First-principles data

Within MACE-MPA-0 (machine-learned potential), monoclinic InTiO2 in C2/m, no. 12 is found to have a G_VRH of 37.61 GPa, a Hill-averaged Young's modulus of 100.8 GPa, an elastic modulus C11 of 141.2 GPa, an elastic modulus C12 of 59.91 GPa, an elastic modulus C13 of 85.96 GPa and an elastic modulus C33 of 244.7 GPa.
Within r²SCAN, Er substituting for Al (4-fold site) in theta-Al2O3 in C2/m (1 in 24) is found to have a calculated energy separation between the highest filled and lowest empty states of 2.923 eV.
Within r²SCAN, Tl7InTe4 in P3m1 is found to have a crystal density of 7.973 g/cm3, a mean nearest-neighbour distance of 3.172 angstrom, a cell parameter a of 9.643 angstrom, a c lattice constant of 5.317 angstrom, an In–neighbour distance averaged over the 6 closest atoms of 3.192 angstrom and a Tl–neighbour distance averaged over the 6 closest atoms of 3.365 angstrom.
A neutral Gd vacancy (VGd) in tetragonal GdCo2Si2 in I4/mmm, no. 139 (40-atom cell, from the pure elements) was studied in PBEsol, where its E_f equals 4.72 eV.
Within HSE12, a sheet of monoclinic WMo4S4Se6 in Cm, no. 8 (1 layer) (remark: doubtful) is found to have an IP of 6.18 eV.
The (001) facet of monoclinic cadmium metagermanate (CdGeO3) in C2/c, no. 15 (10.5 Å film) was studied in r²SCAN, where its surface formation energy equals 0.95 J m-2.
Within HISS, trigonal Rb2NaMnH6 in P-3m1, no. 164 is found to have a calculated energy separation between the highest filled and lowest empty states of 3.554 eV.
Within r²SCAN, the (10-10) facet of hexagonal Y3PdZn3Si2 in P-62m, no. 189 (17.6 Å film) is found to have a surface formation energy of 1.48 J m-2.
Within r²SCAN, a Ga atom occupying a Si lattice site (GaSi) in tetragonal iron disilicide (FeSi2) in P4/mmm, no. 123 (1 in 16) is found to have an average DOS within approximately ±0.4 eV of the Fermi level of 0.284 states/eV per atom.
The (001) surface of LiCaSb in Pnma (8.2 Å film) was studied in LDA, where its E_vac − E_CBM equals 2.19 eV.
cubic CaZnSn in F-43m, no. 216 was studied in TM, where its average DOS within approximately ±0.2 eV of the Fermi level equals 0.141 states/eV per atom.
Within PET-MAD-S 1.6+D3(BJ) (machine-learned potential), Cd4HgS2Se3 in R3m is found to have a softest optical mode frequency at q = 0 (negative if unstable) of 18.14 cm⁻¹.